Computed values

formula & space group & case & method & remark & result \\
\hline
β-Si3N4 & P63/m & In substituting for Si, 1 in 12 & GGA-PBEsol & doubtful: it includes the strain energy of another functional's geometry & substitution energy E$_{sub}$ 5.92 eV \\
LaY2LuO6 & P3m1 & neutral La-on-Y antisite (4-fold site), 30-atom cell, from the pure elements & SevenNet-l3i5 (machine-learned potential) & - & ΔE$_f$ 0.35 eV \\
MnSnCl6 & R3 & sheet, 2 layers & rev-vdW-DF2 & - & cleaving energy 0.19 J/m^2 \\
BaSrO$_2$ & - & (11-20) slab, approx. thickness: 8 Å, orientation: {110} (parent cubic basis) & r²SCAN & - & calculated minimum direct band gap 2.213 eV \\